Computed values

Calculations on a Sn substitutional next to interstitial C in diamond cubic Si (Fd-3m, No. 227) (charge 0, Cs symmetry, local vibrational mode: the highest of 3) with r2SCAN yield a mode kinetic energy fraction on the defect C of 0.82, a kinetic energy distribution (KED) fraction for one silicon atom 1.79 Å from the defect's carbon of 0.07, a kinetic energy distribution (KED) fraction for one silicon atom 1.74 Å from the defect's carbon of 0.06, a kinetic energy distribution (KED) fraction for one silicon atom 1.78 Å from the defect's carbon of 0.04 and a vibration angle of the defect's C atom from a ⟨111⟩ direction of 9 degrees. With r2SCAN, we obtain for interstitial H next to interstitial N in 4H-SiC (P63mc, No. 186) (4H polytype, charge 0, Cs symmetry, local vibrational mode: the 6th highest of 8) (remark: may lie within the host's longitudinal optical band) a kinetic energy distribution (KED) fraction for one carbon atom 1.09 Å from the defect's hydrogen of 0.56, a mode kinetic energy fraction on the defect H of 0.17, a modal KE fraction (nearby Si, higher value of 2) of 0.10 and a fractional contribution of a nearby silicon atom to the kinetic energy of the mode (lesser of 2 such contributions) of 0.10.